| Formula | Space group | System | Functional | Remark | Result |
|---|---|---|---|---|---|
| c-silicon | - | Ruᵢ, overall spin moment 1 μB when the defect charge is +1, 2 μB when it is 0 | DD-r2SCAN | from an extrapolated curve; such barriers missed their lab check, and real ones can be far lower | ΔE_b for hole capture, q = 0 (classical, from potential energy curves along the configuration coordinate) 0.02 eV |
| indium phosphide (InP) | F-43m, #216 | interstitial H at the In core of the Lomer edge dislocation, Burgers vector 1/2⟨110⟩, line along ⟨110⟩, glide plane (001), core structure: 5/7 ring, one defect per 16.7 Å of line | DFT-r2SCAN | the crystal between the cell's cores is strongly sheared | nearest-neighbor distance of H at the dislocation core, charge state +1 1.88 Å; q_Löwdin(H) at the dislocation core, defect charge q = +1 -0.14 e; distance from the dislocation core center to the most stable site, q = +1 1.4 Å; percentage excess in Voronoi volume, in the pristine core, at its preferred site in charge state +1 0.4 % |
| HfO2 | Pca21 | N on O's site next to Zr on Hf's site, charge 0, spin 1/2, on the O site with 3 Hf at a mean 2.10 Å, about C1 symmetry, nucleus: Zr with 6 O at 2.04 to 2.24 Å and 1 N at 2.19 Å, part of the defect, 2.19 Å from the atom with the most spin | PBEsol on HSE06 geometries | the electron may be partly the host's own; the isotropic part lacks core polarization | ⁹¹Zr anisotropic hyperfine coupling constant b (A∥ = a + 2b) -0.78 MHz |
| CH₃CH₂OH* → CH₃CHOH* + H* on Ir(111) precovered with 2.9 CH₂CHCH₂/nm² | - | lateral cell area: 1.03 nm² | harmonic transition-state theory on optB88-vdW//rev-vdW-DF2 | the same calculation in rev-vdW-DF2 missed its lab check on clean surfaces' barriers; any barrier to entering the layer is left out | common logarithm of the reaction probability per surface collision from the gas phase at 300 °C, layer blocking not included -6.5 |
| amorphous InGaZn₄O₇ capped with amorphous Al₂O₃ | - | Zn atom (bonded to 3 O at 1.92 to 2.04 Å and 1 S at 2.26 Å; bonded to the added S; 1.6 Å into the amorphous InGaZn4O7 from the interface) at an O vacancy with added S (charge 0; 0.1 Å into the amorphous Al2O3 from the interface) in a stack | r2SCAN ΔSCF on HSE06 geometries | atoms' shifts narrowly missed their lab check; one small model of the interface; includes a wider rearrangement of the stack | E_B(Zn 2p, with defect) − E_B(Zn 2p, same atom without defect) 0.04 eV |
| a-InGaZnO₄ obtained at a quenching rate of 270 K ps⁻¹ | - | metal atom (of those within 4 Å) whose 1s level changes most at interstitial H (charge +1) | r2SCAN ΔSCF | not checked against measurements; a learned potential made the glass; without the cell's charged background, about 0.2 eV higher per unit of positive charge; some sites include a lasting rearrangement of the glass | min. ΔBE(Zn 2p) (13 Zn sites, vs. mean Zn BE of the defect-free film) -0.06 eV; Zn 2p core-level shift (CLS) from the mean Zn 2p BE of the defect-free film, maximum across the 13 sites that are Zn 1.13 eV; ΔE_B(Zn 2p) relative to the Zn average in the defect-free film (mean of the 8 sites coordinated to 4 O) 0.29 eV |
| 2H-aluminum nitride | - | Os_Al, overall spin moment 1 μB when the defect charge is +2, 0 μB when it is +1 | DFT-r2SCAN | the carrier changes its orbital on the way; from an extrapolated curve; such barriers missed their lab check, and real ones can be far lower | ΔE_b for hole capture, q = +1 (classical, from potential energy curves along the configuration coordinate) 0.05 eV |
| aqueous conversion of [Fe(C6H19N4)(OH)(H2O)2]³⁺ (distorted octahedral, sextet, ligand bound by 3 amine N, protonated at amine N) to [Fe(C6H19N4)(OH)(H2O)2]³⁺ (octahedral, doublet, ligand bound by 3 amine N, protonated at amine N) | - | ligand, in any protonation state: triethylenetetramine | ωB97M-V/SMD//B3LYP-D4 with no outer waters | not checked against measurements | standard Gibbs free energy change at 25 °C 32.4 kJ mol⁻¹ |